Calculated properties

We ran r2SCAN on monoclinic KAgZn3O4 (Cm) (biaxially strained by +1.6% in the (010) plane) and found that its strain-induced change in total energy is 3.315 meV per atom and its mean in-plane normal stress in the tension-positive convention is 2.437 GPa. When wurtz-stannite Ag2CdSiS4 (+1.6% (010) biaxial strain, out-of-plane dimension fixed) is calculated with r2SCAN, the strain-induced change in total energy is 4.619 meV per atom and the mean in-plane normal stress in the tension-positive convention is 2.014 GPa. When cubic magnesium silicide (biaxially strained by +3% in the (110) plane) is calculated with rSCAN, the strain-induced change in total energy is 15.60 meV per atom and the mean in-plane normal stress in the tension-positive convention is 3.744 GPa. When orthorhombic La2NiZn (Amm2) (biaxially strained by +3% in the (001) plane) is calculated with PET-OMat-S (machine-learned potential), the strain-induced change in total energy is 6.914 meV per atom and the mean in-plane normal stress in the tension-positive convention is 1.469 GPa. When orthorhombic Cd2HgZnSe3S (Pmm2) (biaxially strained by -1.2% in the (001) plane) is calculated with PBEsol, the strain-induced change in total energy is 1.199 meV per atom and the mean in-plane normal stress in the tension-positive convention is -0.627 GPa. We ran WC on orthorhombic hafnium germanate (Cmmm) (biaxially strained by +2% in the (001) plane) and found that its strain-induced change in total energy is 10.14 meV per atom and its mean in-plane normal stress in the tension-positive convention is 7.005 GPa. When RhGaS (Pmn21) (-1% uniaxial strain along [010]) is calculated with AM05, the strain-induced change in total energy is 0.835 meV per atom and the axial stress under uniaxial loading (tensile positive) is -1.675 GPa. When spinel ZnGa2O4 (Fd-3m) (-1.5% uniaxial strain along [111], other dimensions held) is calculated with r²SCAN+D3(BJ)-ATM, the strain-induced change in total energy is 2.629 meV per atom and the axial stress under uniaxial loading (tensile positive) is -5.516 GPa.